We ran DFT-r2SCAN on a neutral native Tc interstitial in KTcCl3 (Cc) (supercell size: 40 atoms, reference: pure elements) and found that its formation energy is 3.05 eV. We ran DFT-HSE06 on neutral interstitial O in Rh2CuAgAl8 (P-1) (supercell size: 24 atoms, reference: pure elements) (remark: doubtful: it includes the strain energy of another functional's geometry) and found that its formation energy is -2.76 eV.